First-principles data

1. dissociation step *CCCHO → *HCO + *C2 on the (100) facet of Ir: optB88-vdW//rev-vdW-DF2 (remark: the same calculation in rev-vdW-DF2 missed its lab check) barrier height from the adsorbed reactant to the transition state 0.80 eV
2. SiH2I2* → SiHI2* + H* on a CoSi(100) slab (Co/Si-terminated) with a preadsorbed Cp coverage of 1.9 nm⁻², periodic surface cell of 1.56 square nanometres: r2SCAN+rVV10//rev-vdW-DF2 (remark: the same calculation in rev-vdW-DF2 missed its lab check on clean surfaces' barriers; it may split as it lands; the slab's lower magnetic state isn't used) barrier height from the adsorbed reactant to the transition state 0.44 eV
3. Rh(CH2CHCH2)3* dissociation to Rh(CH2CHCH2)2(CH2CHCH)* + H* on CH2CHCH2/Rh(111) with 1.9 CH2CHCH2 species/nm², periodic surface cell of 1.57 square nanometres: optB88-vdW//rev-vdW-DF2 (remark: the same calculation in rev-vdW-DF2 missed its lab check on clean surfaces' barriers; the barrier may be far too high, as the path may not begin at the reactant's lowest pose) barrier height from the adsorbed reactant to the transition state 1.05 eV
4. surface reaction Al(CH3CH(CH2)CH3)Cl(ads) → Al(CH3CH(CH2)CH3)(ads) + Cl(ads) on Ni2Al3(10-11) with Al termination: rev-vdW-DF2 (remark: this method missed its lab check) barrier height from the adsorbed reactant to the transition state 0.04 eV
5. surface reaction SiHCl3* → SiCl3* + H* over NiSi(111) (Ni/Si termination) at a Me-amd coverage of 1.9 per nm², 1.54 nm² cell, Me-amd: N,N'-dimethylacetamidinate: optB88-vdW//rev-vdW-DF2 (remark: the same calculation in rev-vdW-DF2 missed its lab check on clean surfaces' barriers; the layer rearranges into a higher form than its reference, and a lower one may exist; the search may have missed a lower arrangement of the layer) barrier height from the adsorbed reactant to the transition state 0.60 eV
6. the reaction CH3CH2OH* → CH2CH2OH* + H* on Mo(110) precovered with 3.6 PF3 per nm², 1.12 nm² cell: rev-vdW-DF2 (remark: this method missed its lab check on clean surfaces' barriers) barrier height from the adsorbed reactant to the transition state 0.64 eV, reverse barrier referenced to the products adsorbed separately 1.21 eV, ΔΔE_TS (covered − clean, each vs. gas phase) -0.34 eV
7. surface reaction Al(CH3)Cl* → Al(CH3)* + Cl* on aluminum-terminated D023-ZrAl3(110): rev-vdW-DF2 (remark: this method missed its lab check) barrier height from the adsorbed reactant to the transition state 0.12 eV
8. reaction Ti(CH3)2Cp2* → Ti(cyclo[CCHCHCHCH])(CH3)2(Cp)* + H* on Si-terminated C54-TiSi2(111) precovered with 8.8 Cl per nm², periodic surface cell of 1.82 square nanometres: r2SCAN+rVV10//rev-vdW-DF2 (remark: the same calculation in rev-vdW-DF2 missed its lab check on clean surfaces' barriers; the surface itself rearranges; the layer rearranges into a lower form than its reference; the barrier may be far too high, as the path may not begin at the reactant's lowest pose; counts from the reactant's rearranged layer; the top may be too high, as its layer is in a higher form than the reactant's; may include a further rebuilding of the surface) barrier height from the adsorbed reactant to the transition state 3.07 eV
9. elementary step SiCl4* → SiCl3* + Cl* at the Si/Ti-terminated (0001) surface of Ti5Si3: rev-vdW-DF2 (remark: this method missed its lab check; the program warned about an electronic state; the barrier may be too low, as DFT didn't follow the whole path) barrier height from the adsorbed reactant to the transition state 0.02 eV, transition-state energy relative to the gas-phase reactant -2.33 eV
10. formation of Al(CH3)2* and Cl* from Al(CH3)2Cl* on the Al/Ir-terminated IrAl(110) slab at an initial coverage of 15.6 Ir* per nm², periodic surface cell of 1.02 square nanometres: RPBE//rev-vdW-DF2 (remark: a bond is so stretched that an adsorbate may be little more than its pieces; an adsorbed state may be short-lived; it may split as it lands; the barrier may be far too high, as the path may not begin at the reactant's lowest pose) barrier height from the adsorbed reactant to the transition state 0.27 eV
11. reaction (Cp)* → cyclo[CCHCHCHCH]* + H* on Si-terminated NiSi2(111) precovered with 5.2 CH3 per nm², periodic surface cell of 1.15 square nanometres: rev-vdW-DF2 (remark: this method missed its lab check on clean surfaces' barriers) barrier height from the adsorbed reactant to the transition state 1.25 eV, reverse barrier referenced to the products adsorbed separately 1.23 eV, ΔΔE_TS (covered − clean, each vs. gas phase) 0.53 eV
12. dissociation of SiIN(C(CH3)(NCH3))(CH3)* into Me-amd* and SiI* on Co/Si-terminated CoSi2(110), Me-amd: N,N'-dimethylacetamidinate: r2SCAN+rVV10//rev-vdW-DF2 (remark: the same calculation in rev-vdW-DF2 missed its lab check) barrier height from the adsorbed reactant to the transition state 0.24 eV
13. reaction AlCl3* → AlCl2* + Cl* on Al-terminated γ-TiAl(110) precovered with 8.8 Cl per nm², periodic surface cell of 1.37 square nanometres: rev-vdW-DF2 (remark: this method missed its lab check on clean surfaces' barriers; the surface itself rearranges; the layer rearranges into a higher form than its reference, and a lower one may exist; an adsorbed state may be short-lived; the layer has a lower arrangement that the search missed; the search may have missed a lower arrangement of the layer; may include a further rebuilding of the surface; the layer is metastable; only an estimate, as no saddle converged) barrier height from the adsorbed reactant to the transition state 1.18 eV
14. bond cleavage in Ta(CH3O)4(NH)* yielding Ta(CH3O)4N* + H* on ε-TaN(10-11) terminated by N atoms: RPBE//rev-vdW-DF2 barrier height from the adsorbed reactant to the transition state 0.96 eV
15. reaction Cu(hfac)(cod)* → Cu(cyclo[CCH2CH2CHCHCH2CH2CH])(hfac)* + H* on Al-terminated θ-CuAl2(001) precovered with 15.9 Al per nm², 1.83 nm² cell, cod: 1,5-cyclooctadiene, hfac: hexafluoroacetylacetonate: r2SCAN+rVV10//rev-vdW-DF2 (remark: the same calculation in rev-vdW-DF2 missed its lab check on clean surfaces' barriers; the surface itself rearranges) barrier height from the adsorbed reactant to the transition state 1.55 eV, transition-state energy relative to the gas-phase reactant -1.53 eV
16. the reaction MoOCl* → MoO* + Cl* on Si-terminated Mo3Si(110) precovered with 11.8 O per nm², 1.35 nm² cell: r2SCAN+rVV10//rev-vdW-DF2 (remark: the same calculation in rev-vdW-DF2 missed its lab check on clean surfaces' barriers; the surface itself rearranges; the layer rearranges into a higher form than its reference, and a lower one may exist; the layer has a lower arrangement that the search missed; the barrier may be too high, as the path starts above the reactants' lowest state) barrier height from the adsorbed reactant to the transition state 1.74 eV